{"formula": "chromium tantalum oxide (CrTaO4)", "sg": "Cmmm, no. 65", "case": "(100) surface, 6.5 Å film", "xc": "DFT (PBEsol)", "mean distance to the nearest neighbour [Å]": 1.881, "distance between the film's outermost nuclei [Å]": 5.910, "shortest distance between two atoms [Å]": 1.812}